Computed values

TiSi (space group Pnma), B migration by the interstitial mechanism by RPBE on rescaled r2SCAN geometries (remark: not checked against measurements) → migration energy E_m along [010] excluding zero-point energy 1.67 eV, activation energy for migration parallel to [010] including r2SCAN zero-point energy 1.65 eV
Ni2Si (space group Pnma), O hopping between interstitial positions by r2SCAN+rVV10 on rescaled r2SCAN geometries (remark: not checked against measurements) → migration energy E_m along [010] excluding zero-point energy 1.07 eV, activation energy for migration parallel to [010] including r2SCAN zero-point energy 1.07 eV